First-principles data

MACE-MPA-0 (machine-learned potential) gives MoPb2 (P6222) a formation energy per atom of 0.7 eV atom⁻¹.